First-principles data

HSE06 on r²SCAN+rVV10 geometries run on wurtzite GaN doped with Zn on 12.5% of cation sites and charge-compensated by vacancies on 4.17% of the N sites, cell relaxed to zero stress, single Ga42Zn6N46 SQS, all units switched together via the layered hexagonal phase (remark: not checked against measurements) finished: energy barrier for polarization reversal = 416.2 meV per formula unit